Computed values

Formula; Symmetry; Case; Method; Remark; Result
reaction NbO2Br(g) + e⁻ → NbOBr⁻(g) + O(g); -; -; B2GP-PLYP-D3(BJ)//ωB97X-D3(BJ); not checked against measurements; thermochemical threshold at 0 K 5.27 eV
[MoO(NH3)(OH)3(H2O)]⁰(aq); -; distorted octahedral, doublet; ωB97M-V/SMD//B3LYP-D4 with no outer waters; -; integrated spin density on Mo 0.99
acetic acid adsorbed on amorphous InGaZnO4 with 6.9 OH per nm²; -; coverage 0.86 per nm², intact; rev-vdW-DF2//r2SCAN+rVV10; "not checked against measurements; one small patch, and a learned potential made the glass; the surface is metastable, as it has a lower form"; binding energy to the surface (negative if bound) -1.14 eV
cyclo[CH(SiH3)CHCHCHCH] adsorbed on Ru/Si-terminated CsCl-type RuSi(110); -; -; rev-vdW-DF2; -; "vibrational zero-point energy change accompanying adsorption -0.03 eV; net charge of the adsorbed species by Bader analysis -0.17 e; work function change upon adsorption at one adsorbate per 0.97 nm² -0.95 eV; highest harmonic vibrational frequency of the adsorbate 3105 cm⁻¹"
Si(111) surface with all other sites capped by H; -; band of the umbrella of GeH3 bonded to Si (one mode per cell) at the reacting site after the step GeH4(g) → GeH3* + H* (at two neighbouring top atoms (bare Si and bare Si)), 1.2 nm² cell; rev-vdW-DF2; the product may have lower forms; harmonic frequency ω 748 cm⁻¹
gas-phase ion-pair formation e⁻ + OMCTS → C8H23O4Si4⁺ (SMILES [CH2][Si]1(C)O[Si](C)(C)O[Si](C)(C)O[Si](C)(C)O1) (rearranged) + H⁻ + e⁻; -; parent molecule: octamethylcyclotetrasiloxane; PBE0-D3(BJ)//ωB97X-D3(BJ); not checked against measurements; thermochemical threshold at 0 K 8.82 eV
Σ5 (210) symmetric tilt grain boundary about the [001] axis in L12 Al3Sc, with Ni substituting for Sc; -; 0.89 solute atoms per nm²; r2SCAN + Landauer transport; "this method missed its lab check on pure metals' clean boundaries; may not be converged"; "Δγ_GB (specific resistance change from the clean GB) 0.31 fΩ m²; resistance-area product 1.84 fΩ m²; average probability of electron reflection 51.5 %; specific Landauer conductance (per unit area) 0.2793 ×10¹⁵ S/m²"
CH3CH2CH2C adsorbed on the Si-terminated (112) surface of tetragonal WSi2; -; -; rev-vdW-DF2; -; "minimum adsorbate–surface C–Si distance 1.84 angstrom; minimum adsorbate–surface C–W distance 2.29 angstrom; maximum C-C bond length within the adsorbate 1.54 angstrom"
an isolated pair of neutral Zn and Zr atoms; -; lowest electronic state found, head-on collision, by centre-of-mass energy; scalar-relativistic MP2; "not checked against measurements; less sure, as one determinant describes the pair poorly"; "classical turning point at 1 eV 2.181 angstrom; classical turning point at 3 eV 1.948 angstrom; classical turning point at 10 eV 1.629 angstrom"
AlCu; C2/m, No. 12; (110) facet, outer planes as cut: Cu/Cu/Cu/Al at depths of 0.0/0.4/0.8/1.0 Å, axes: 12.1 × 4.1 × 6.9 Å; r2SCAN+rVV10//rev-vdW-DF2; not checked against measurements; work function φ 4.45 eV
bixbyite In2O3; Ia-3, No. 206; C atom occupying an In lattice site, C2-symmetric In site, charge +1, C relaxed off the site, like an interstitial beside a vacancy, no free-carrier scattering, 1e20 defects/cm³; HSE06 (partly with r2SCAN force constants) + T-matrix and Boltzmann transport; "the same calculation in r2SCAN missed its lab check on dopants that give free carriers; the defect's scattering is probably a little low; rough, as an atom is too loosely held to be harmonic"; "average defect scattering rate of 0.5 THz phonons from the force-constant difference alone 0.24 ns⁻¹; average defect scattering rate of 1 THz phonons from the force-constant difference alone 4.6 ns⁻¹; average defect scattering rate of 1.5 THz phonons from the force-constant difference alone 80 ns⁻¹; average defect scattering rate of 2 THz phonons from the force-constant difference alone 70 ns⁻¹; average defect scattering rate of 3 THz phonons from the force-constant difference alone 160 ns⁻¹; average defect scattering rate of 4 THz phonons from the force-constant difference alone 140 ns⁻¹"
gas-phase ion-pair formation e⁻ + SeH(OtBu) → Se(OtBu)⁺ + H⁻ + e⁻; -; -; r2SCAN-D4//ωB97X-D3(BJ); not checked against measurements; thermochemical threshold at 0 K 10.24 eV
aqueous SiH2F-GeH3 + F⁻ reaction (Si–Ge cleavage, SiGe cluster model); -; 3 further explicit waters, etchant at 1 mol/L, associative path; DLPNO-CCSD(T)/CBS//B3LYP-D4 plus ωB97M-V/SMD solvation; "this method missed its lab check; in ωB97M-V/SMD it lies below a neighboring minimum, so is no barrier from that side"; Gibbs energy at 25 °C of the second transition state, where the silicon–oxygen bond forms, referenced to infinitely separated reactants 47.8 kJ mol⁻¹
dissociative ionization of gaseous AlH(AsH3) into Al(AsH3) + H⁺ + 2 e⁻ by electron impact; -; -; PBE0-D3(BJ)//ωB97X-D3(BJ); "not checked against measurements; the neutral has a lower form"; thermochemical threshold at 0 K 16.46 eV
S-for-Ru substitution at the Σ5 (210)[001] symmetric tilt grain boundary in RuAl of CsCl type; -; substituting for Ru 0.4 Å from the boundary plane, one solute atom per 1.19 nm²; r2SCAN meta-GGA; "not checked against measurements; the solute relaxes over 1 Å off that site"; impurity segregation energy with respect to a substitutional lattice site in bulk RuAl (negative if bound) -0.71 eV
(10-14) surface of NiCl2 with one extra NiCl2 unit; -; reaction Ni(py)* + 2 Cl* → NiCl2(py)(g) (py = pyridine) at the added Ni atom (originally bonded to 4 Cl), 1.44 nm² cell; rev-vdW-DF2//r2SCAN+rVV10; not checked against measurements; E_des of the etch product 1.76 eV
Bi-substituted SiGe (F-43m, 3.12% Bi occupancy on the Si site, 7.3×10²⁰ cm⁻³); -; ordered alloy, periodic array of neutral dopants, at the undoped r2SCAN lattice, no spin-orbit coupling; r2SCAN meta-GGA; "not checked against measurements; the mass is rough, as the band is strongly mixed"; folding-corrected band slope dE/dk at the Fermi surface relative to the undoped band's 0.94
the gas-phase reaction AsMe2(hmds) → AsMe2 + hmds; -; hmds: bis(trimethylsilyl)amido; ωB97M(2)//PBE0-D3(BJ); not checked against measurements; bond dissociation energy at 298 K (as an enthalpy) 303.5 kJ mol⁻¹
gas-phase dissociative attachment (e + Ta(OH)3 → OH⁻ + Ta(OH)2); -; -; r2SCAN-D4//ωB97X-D3(BJ); "not checked against measurements; a ground state's spin is unsure"; thermochemical threshold at 0 K 3.53 eV
gas-phase MnCl(CO)2 fragmentation yielding MnCl(CO) and CO; -; -; ωB97M-V//ωB97X-D3(BJ); not checked against measurements; bond dissociation energy at 0 K 0.61 eV
amorphous Ta2O5 surface bearing 4.7 OH groups per nm²; -; "reaction BuPO3H2 → O2P(OH)Bu* + H* (by O-H scission; BuPO3H2 = butylphosphonic acid), 1.27 nm² cell"; r2SCAN+rVV10; "this method missed its lab check on barriers; one patch of a glass that a learned potential made; the slab has a lower form"; "transition-state energy relative to the adsorbed state 0.28 eV; energy of the transition state with respect to the separated reactants -2.00 eV"
dissociation of adsorbed CH3CH(CH3)OH into adsorbed CH3CH(CH3)O and adsorbed H on the Si-terminated (021) surface of C49-TiSi2 (indexed with a < c < b); -; -; RPBE//rev-vdW-DF2; not checked against measurements; reaction energy relative to isolated adsorbed species, without coadsorbate interactions -1.01 eV
amorphous In-Ga-Zn oxide (In:Ga:Zn = 3:1:1); -; "O atom (bonded to 3 In and 1 Ga; 3.41 Å from the defect) at an O vacancy holding two H (charge +2; as one H on metal and a hydroxyl; the missing O was bonded to 2 In and 2 Zn; nearest metals In at 2.0 Å, Zn at 2.2 Å, In at 2.4 Å, Zn at 2.7 Å and Zn at 3.1 Å)"; LAK on r2SCAN geometries; "such values missed their lab check; a learned potential made the glass"; ¹⁷O quadrupole coupling constant (C_Q) -1.57 MHz
cyclo[CCCH2CH2CHCHCH2CH]_ads → cyclo[CCCH2CHCHCHCH2CH]_ads + H_ads at the rhodium (211) surface; -; -; r2SCAN+rVV10//rev-vdW-DF2; "the same calculation in rev-vdW-DF2 missed its lab check; the slab's lower magnetic state isn't used"; E_a from the adsorbed reactant 0.71 eV
pristine Ru(0001); -; "C atom (in C2H6Si; bonded to 3 H and Si) of the adsorbed product of the step SiMe3* → SiMe2* + Me* (earlier: SiMe3(NMe2) dissociates at its bond to NMe2), coverage 0.99 per nm²"; r2SCAN ΔSCF on r2SCAN+rVV10 geometries; "its lab check passed, but had no case like this; the product may have lower forms"; E_B(C 1s) (E_F = 0, calibrated to one experimental line) 283.90 eV
α-quartz O2Si; -; Al atom occupying a Si lattice site neighboring an As atom occupying a Si lattice site, charge -1, spin 1/2, about C1 symmetry, nucleus: O with 2 Si at 1.62 Å, 4.19 Å from the atom with the most spin; r2SCAN on HSE06 geometries; "this charge is never the stable one; in a test radical the isotropic part was over 25% off the all-electron value"; "¹⁷O isotropic hyperfine coupling constant -4.94 MHz; ¹⁷O axial hyperfine parameter b with A∥ = a + 2b -2.77 MHz"
pair of neutral Ru and Cd atoms in vacuum; -; lowest electronic state found, head-on collision, by centre-of-mass energy; scalar-relativistic CCSD(T); not checked against measurements; "classical turning point at 1 eV 2.173 angstrom; classical turning point at 3 eV 1.986 angstrom; classical turning point at 10 eV 1.741 angstrom; classical turning point at 30 eV 1.481 angstrom; classical turning point at 100 eV 1.191 angstrom; classical turning point at 300 eV 0.935 angstrom"
gas-phase dissociation Ta(NtBu)(NEt2)3⁺ → Ta(NEt2)3 + NtBu⁺ (rearranged); -; -; ωB97M-V//ωB97X-D3(BJ); not checked against measurements; E_diss at 0 K 5.32 eV
aqueous Si(OH)3-NHSiH3; -; before any attack on the bond shown by the dash; B3LYP-D4/C-PCM; -; r(Si–N_leaving) 1.702 angstrom
adsorbed atomic Cl on Al-terminated Al3Ta(110); -; -; rev-vdW-DF2; -; "vibrational zero-point energy change accompanying adsorption 0.02 eV; net charge of the adsorbed species by Bader analysis -0.88 e; work function change upon adsorption at one adsorbate per 1.4 nm² 0.25 eV; highest harmonic vibrational frequency of the adsorbate 222 cm⁻¹"
F on O's site in amorphous In-Ga-Zn oxide (In:Ga:Zn = 4:2:3); -; Fermi level at the conduction band minimum, against ½F2 and ½O2; HSE06 hybrid DFT; "a learned potential made the glass; not checked against measurements; some of its traps are shallow in r2SCAN, and may ionise in a larger cell"; standard deviation of the formation energy over sites, charge state -1 0.47 eV
reaction Ti(CH3CH(CH3)O)(CH3C(CH3)O)* → Ti(CH3CH(CH3)O)* + CH3C(CH3)O* on N/Ti-terminated TiN(100); -; -; RPBE//rev-vdW-DF2; -; E_a from the adsorbed reactant 1.81 eV